DFT results

When the gas-phase reaction GeH3(iPr) → GeH2 + C3H8 is calculated with r²SCAN-D4//PBE0-D3(BJ) (remark: not checked against measurements), the enthalpy of reaction at 298 K is 144.5 kJ mol⁻¹.